First-principles data

| Crystal | Space group | Case | Theory | Result | measured |
|---|---|---|---|---|---|
| ordered Sn0.5Si0.5O2 | Cmmm | 5 GPa | r²SCAN | unit-cell edge length a 6.217 Å; b lattice parameter 6.378 Å; c lattice constant 2.936 Å; theoretical density 6.014 g/cm^3; average nearest-neighbor distance ⟨d_NN⟩ 1.823 Å; shortest bond length from O to its first coordination sphere 1.740 Å | - |
| GeHf2 | I4/mcm | biaxially strained by -3% in the (001) plane | r²SCAN | unit-cell edge length a 6.409 Å; c lattice constant 5.373 Å; theoretical density 12.93 g/cm^3; average nearest-neighbor distance ⟨d_NN⟩ 2.742 Å; shortest bond length from Hf to its first coordination sphere 2.770 Å; longest Hf–neighbour distance in the first coordination sphere 3.425 Å | unstrained GeHf2 (CuAl2 type, I4/mcm): a = 6.574, c = 5.361 Å |
| Lu2N3Zr | P-3m1 | - | r²SCAN | unit-cell edge length a 3.299 Å; c lattice constant 8.120 Å; theoretical density 10.48 g/cm^3; average nearest-neighbor distance ⟨d_NN⟩ 2.322 Å; Zr–neighbour distance averaged over the 6 closest atoms 2.303 Å | - |
| Pt | I4/mmm | - | r²SCAN | unit-cell edge length a 3.380 Å; c lattice constant 2.716 Å; theoretical density 20.89 g/cm^3; average nearest-neighbor distance ⟨d_NN⟩ 2.716 Å | Pt (cubic, Fm-3m): density = 21450 kg/m³ (293 K) |
| MgCd4Hg3S8 | P3m1 | - | r²SCAN | unit-cell edge length a 4.158 Å; c lattice constant 27.03 Å; theoretical density 5.465 g/cm^3; average nearest-neighbor distance ⟨d_NN⟩ 2.533 Å | - |
| AsBaHMg | P3m1 | - | r²SCAN | unit-cell edge length a 4.505 Å; c lattice constant 5.124 Å; theoretical density 4.380 g/cm^3; average nearest-neighbor distance ⟨d_NN⟩ 2.279 Å; As–neighbour distance averaged over the 3 closest atoms 2.635 Å | - |
| As2Ta | P-1 | - | r²SCAN | unit-cell edge length a 3.418 Å; b lattice parameter 4.984 Å; c lattice constant 7.028 Å; theoretical density 10.14 g/cm^3; average nearest-neighbor distance ⟨d_NN⟩ 2.601 Å; mean nearest-neighbour distance of As 2.569 Å | As2Ta (NbAs2 type, C2/m): density = 10.34 g/cm³ (X-ray density, X-ray diffraction) |
| Al2Co2Cu | Cm | - | PBEsol | unit-cell edge length a 4.582 Å; b lattice parameter 2.644 Å; c lattice constant 9.975 Å; theoretical density 6.548 g/cm^3; average nearest-neighbor distance ⟨d_NN⟩ 2.462 Å; Cu–neighbour distance averaged over the 12 closest atoms 2.598 Å | - |